Computed values

compound & space group & case & theory & remark & result \\
\hline
F on O's site in amorphous In-Ga-Zn oxide (In:Ga:Zn = 1:4:1) & - & at an O site originally bonded to Ga at 1.83 Å, Ga at 1.87 Å, In at 2.25 Å & r2SCAN meta-GGA & a learned potential made the glass; not checked against measurements; one site in one model & reaction energy of filling the O vacancy (negative if favourable) (from ½F2, charge 0 when empty and +1 when filled, Fermi level at the conduction band minimum) -4.67 eV; reaction energy of filling the O vacancy (negative if favourable) (from ½F2, charge +2 when empty and +1 when filled, Fermi level at the conduction band minimum) -5.03 eV \\
gaseous RuCl2(OH) & - & name: dichloro(hydroxo)ruthenium & ωB97M-V without VV10//ωB97X-D3(BJ) & not checked against measurements; a ground state's spin is unsure & mean static electronic polarizability 11.2 Å³ \\
amorphous InGaZnO4 of low density (5.53 g/cm³) & - & In atom (with a share of the trapped electrons; neighbours O at 2.14, 2.14, 2.31 and 2.58 Å; H at 2.31 Å; nearest metal Zn at 2.60 Å; 2.27 Å from the defect) at an O vacancy holding one H (charge -1; as H on metal; the missing O was bonded to 1 In and 2 Ga; nearest metals Ga at 1.6 Å, In at 2.3 Å, Ga at 2.6 Å, Zn at 3.5 Å and Ga at 3.5 Å) & LAK ΔSCF on r2SCAN geometries & not checked against measurements; a learned potential made the glass; metals trap two of the electrons, and in HSE06 such forms are almost never as stable as charge +1; includes a lasting rearrangement of the glass; without the cell's charged background, about 0.2 eV higher per unit of positive charge & core-level In 3d binding-energy shift (relative to its element's mean in the defect-free film) -0.43 eV \\
fluorinated bixbyite Y2O3(111), with 3.1 F per nm² & - & top Y atom (originally bonded to 3 O and 3 F), 1.94 nm² cell & r2SCAN+rVV10 & - & Bader charge of the Y atom 2.26 e; length of the Y atom's shortest bond to the surface 2.19 Å \\
In4AsP3 & P-43m & interstitial Ti, an ordered alloy & HSE06 hybrid DFT & a lower state may be missing; a charge may not be stable; a further charge may be stable; this method missed its lab check & highest stable charge 4 e \\
carborundum & P6$_3$mc, #186 & decohesion at a (0001) layer of interstitial hydrogen atoms, 4H phase, planar H concentration 24.4 at./nm², i.e. 2 per primitive surface unit cell, electrically neutral cell, plane spacing d = 1.89 Å at the cut, Si termination facing C termination & r2SCAN+rVV10 on r2SCAN geometries & not checked against measurements; may depend on the slab's thickness; the guests by themselves already part the crystal & change in the rigid work of separation per H atom (from the pure crystal's) -1.97 eV \\
tetragonal strontium titanium trioxide & - & $\mathrm{v_{O}}$-$\mathrm{v_{Ti}}$ complex, charge -1, spin 1/2, on the O site with 4 Sr and 2 Ti at a mean 2.49 Å, about C1 symmetry, nucleus: O with 2 Ti at 1.89 to 2.05 Å and 2 Sr at 2.73 Å, 5.04 Å from the atom with the most spin & r2SCAN on HSE06 geometries & this charge is never the stable one; some of the distortion may be the host's own; in a test radical the isotropic part was over 25% off the all-electron value & isotropic ¹⁷O hyperfine coupling a -5.33 MHz; axial ¹⁷O hyperfine coupling b (A∥ = a + 2b) -4.36 MHz \\
gaseous BaI & - & name: barium monoiodide & B2GP-PLYP-D3(BJ)//ωB97X-D3(BJ) & not checked against measurements; the neutral has a lower form & vertical ionization energy 4.96 eV; adiabatic electron affinity 1.05 eV \\
elemental silicon & - & $\mathrm{Cd_{Si}}$ defect, charge +1, spin 3/2, about Td symmetry, nucleus: Cd with 4 Si at 2.58 Å, part of the defect and with the most spin & DD-PBE0 on HSE06 geometries & the isotropic part lacks core polarization & isotropic ¹¹¹Cd hyperfine coupling a 126 MHz; axial ¹¹¹Cd hyperfine coupling b (A∥ = a + 2b) 0.00 MHz \\
In$_2$S$_3$ monolayer in the α-In$_2$Se$_3$ structural family & - & -2% in-plane biaxial strain, coherent polarization reversal, lattice parameters held fixed & r2SCAN meta-GGA & not checked against measurements; rough & barrier out of a deeper well on the path 60 meV per 5-atom cell \\
gaseous CrOBr3 & - & name: tribromooxochromium & B2GP-PLYP-D3(BJ)//ωB97X-D3(BJ) & not checked against measurements; the double hybrid and the other functionals disagree; spin-contaminated; a ground state's spin is unsure & adiabatic ionization energy 6.80 eV \\
amorphous InGaZnO_x (In/Ga/Zn molar ratio 1/3/2) & - & Ga atom (bonded to 4 O; 2.64 Å from the defect) at an O vacancy holding two H (charge 0; as two H on metals; the missing O was bonded to 2 Ga and 1 Zn; nearest metals Ga at 1.7 Å, Zn at 2.0 Å, Ga at 2.0 Å, Ga at 3.1 Å and In at 3.4 Å) & LAK on r2SCAN geometries & such values missed their lab check; a learned potential made the glass & quadrupole coupling C_Q of ⁷¹Ga 25.3 MHz \\